Computed values

Li5VO4F [Cc] / r²SCAN+U / volume 9.8 Å3/atom
Ti4FeCo [P4/mmm] / DFT-r2SCAN / volume 14.4 Å3/atom
CsTlSeO4 [I-4] / r²SCAN+rVV10 / volume 27.1 Å3/atom
CsTlTiTe3 [C2/c] / r²SCAN+rVV10 / volume 37.8 Å3/atom